DFT results

Compound; Space group; Method; Remark; Result
Rb8Na4BiAs3; Imm2; HSE06; doubtful: it includes the strain energy of another functional's geometry; E_mix (ref. Rb2NaBi and Rb2NaAs, both P63/mmc) 8.411 meV per atom
hexagonal CuGa2Ti6; P-62m; HSE06; -; average DOS within approximately ±0.2 eV of the Fermi level 0.677 states/eV per atom